Crystal & Symmetry & System & Functional & Remark & Result \\
\hline
RuCl2(CO)3(ads) on Ru(0001) & - & - & detailed balance with unit sticking on r2SCAN+rVV10//rev-vdW-DF2 & the same calculation in rev-vdW-DF2 missed its lab check on binding energies; some starts fell apart, so it may be short-lived & log₁₀ of the desorption rate coefficient in s⁻¹ at 200 °C -39.2; log₁₀ of the desorption rate coefficient in s⁻¹ at 300 °C -29.3; log₁₀ of the desorption rate coefficient in s⁻¹ at 400 °C -22.4 \\
ZnGaInO$_{4}$ & P2/m & silver on the gallium site, with its cations ordered, net spin 1 μB at charge -1 and 0 μB at charge -2 & HSE06 & such energies were too low in their lab check & E$_{opt}$ (vertical), electron photoionization to the conduction band from charge -2 1.56 eV; E$_{em}$^vert (h⁺ capture, initial q = -2) 1.46 eV \\
Li + W system (two neutral atoms in free space) & - & lowest electronic state found, the interaction energy over the bare nuclei's repulsion & scalar-relativistic r2SCAN & not checked against measurements; lacks spin-orbit coupling, which matters here & screening function at an interatomic distance of 1.3 Å 0.00357; screening function at an interatomic distance of 1.4 Å 0.00279; screening function at an interatomic distance of 1.5 Å 0.00226; screening function at an interatomic distance of 1.6 Å 0.00161; screening function at an interatomic distance of 1.8 Å 0.000628; screening function at an interatomic distance of 2 Å -5.38e-05 \\
electron-impact ion-pair formation from gas-phase GaBr$_{2}$ giving GaBr⁺ and Br⁻ & - & - & PBE0-D3(BJ)//ωB97X-D3(BJ) & not checked against measurements & thermodynamic threshold (T = 0 K) 7.92 eV \\
amorphous In-Ga-Zn oxide (In:Ga:Zn = 1:2:1) & - & O atom (bonded to 2 In and 1 Zn at 1.92 to 2.10 Å), defect-free, quenched sample 4 & LAK on r2SCAN geometries & such values missed their lab check; a learned potential made the glass & ¹⁷O NMR quadrupolar coupling parameter C_Q 5.13 MHz \\
Ga-V co-doped m-ZrO$_{2}$ (P21/c), 6.25 cat% Ga and 6.25 cat% V & - & stress-free, one quasi-random Zr28Ga2V2O64 cell & HSE06 & not checked against measurements & smallest pseudocubic lattice constant 5.119 Å; median of the three pseudocubic lattice parameters 5.133 Å; longest edge of the pseudocubic cell 5.355 Å \\
one N atom replacing one O atom in amorphous In-Zn oxide (In:Zn atomic ratio 2:1) & - & mean over sites, Fermi level at the conduction band minimum, against ½N2 and ½O2 & HISS & a learned potential made the glass; not checked against measurements, and a related check on crystals missed; a single hole may be bound too weakly & formation energy in charge state 0 4.83 eV \\
amorphous oxide with a metal composition of In:Ga:Zn = 1:3:6 & - & Ga atom (bonded to 4 O; 3.05 Å from the defect) at an O vacancy (charge 0; the missing O was bonded to 1 Ga and 3 Zn; nearest metals Zn at 2.1 Å, Zn at 2.1 Å, Zn at 2.5 Å, Ga at 2.6 Å and Ga at 3.1 Å) & HSE06 on r2SCAN geometries & such values missed their lab check; a learned potential made the glass & nuclear quadrupole coupling constant C_Q of ⁷¹Ga 24.8 MHz \\
gas-phase ion-pair formation e⁻ + BCl(NEt2) → BCl⁻ + NEt2⁺ (rearranged) + e⁻ & - & - & B2GP-PLYP-D3(BJ)//ωB97X-D3(BJ) & not checked against measurements & thermodynamic threshold (T = 0 K) 8.89 eV \\
clean (110) surface of molybdenum & - & Mo(C6H6)2 adsorbed on a full inhibitor layer of acetic acid (bound by AcOH → C2H3O* + O* + ½ H2; 3.9 per nm²), 1.54 nm² cell & transition-state theory on r2SCAN+rVV10 & not checked against measurements; a structure isn't fully relaxed; with estimated vibrations & Arrhenius activation energy for molecular desorption (250 °C) 1.09 eV; log10 of the pre-exponential factor for molecular desorption in s⁻¹ at 250 °C 16.4; log10 of the molecular desorption rate constant in s⁻¹ at 150 °C 3.4; log10 of the molecular desorption rate constant in s⁻¹ at 250 °C 5.9; log10 of the molecular desorption rate constant in s⁻¹ at 350 °C 7.6 \\
loss of H⁺ from [Cu(H2O)6]²⁺ to form [Cu(OH)(H2O)5]⁺ in aqueous solution & - & - & PBE0-D3(BJ)/SMD//B3LYP-D4 with no outer waters and a literature proton hydration energy & the same calculation in ωB97M-V/SMD missed its lab check; the method's mean absolute error on like measurements is 4.1 log units & negative base-10 logarithm of the acid dissociation constant at 25 °C 5.7 \\
gas-phase dissociation SnCl3(O2CH)⁻ → SnCl2(O2CH)⁻ (rearranged) + Cl & - & - & ωB97M-V//ωB97X-D3(BJ) & not checked against measurements & dissociation energy at 0 K 1.93 eV \\